First-principles data

With HSE12s+SOC, we obtain for a (100) film of MgLaY (about 8 Å thick) a calculated E_gap of 0.00 eV.

Calculations on CaO4Cl2 (space group Ccce) with r2SCAN+D4 yield a calculated E_gap of 3.21 eV.

With DFT-PBEsol, we obtain for SrYAuS3 (space group P21/m) a calculated E_gap of 0.17 eV.

With DFT-HSE06, we obtain for the (11-20) face of Na6AsBi (space group P-6m2) (10.5 Å thick film) a calculated E_gap of 0.55 eV.

With DFT-HSE06, we obtain for the (100) surface of LaAgCu (space group C2/m) (8.1 Å film) a calculated E_gap of 0.00 eV.

Calculations on a sheet of orthorhombic SiAs2 (space group Pbam) (1 layer) with DFT (LDA) yield a calculated E_gap of 1.43 eV.

Calculations on the (110) face of Ti2CoGa (space group P4/mmm) (5.9 Å thick film) with DFT-HSE06 yield a calculated E_gap of 0.00 eV.

With DFT (LDA), we obtain for the (10-10) surface of Y3PtAl3Ge2 (space group P-62m) (12.0 Å film) a calculated E_gap of 0.00 eV.

With DFT-HSE06, we obtain for the (001) face of Ge3Si2 (space group I41/amd) (13.9 Å thick hydrogen-passivated film) a calculated E_gap of 1.56 eV. As measured, Si0.4Ge0.6 (alloy, amorphous) has an optical gap of 1.53 eV (film, hydrogenated (about 10 at.% H), E04 gap (absorption 10^4 cm-1), photothermal deflection spectroscopy).

With evGW0@PBEsol, we obtain for NbV3O10 (space group P1) a calculated E_gap of 3.70 eV.

With DFT-HSE06, we obtain for BeZn3Se4 (space group I-42m) a calculated E_gap of 2.97 eV.

Calculations on the (110) face of Pd3Cu2 (space group P4/mmm) (7.7 Å thick film) with DFT-HSE06 yield a calculated E_gap of 0.00 eV.